{"formula": "Mg3ZnO4", "sg": "Cmmm", "case": "on the lattice of Mg3MnO4", "xc": "PBEsol", "compression modulus [GPa]": 147}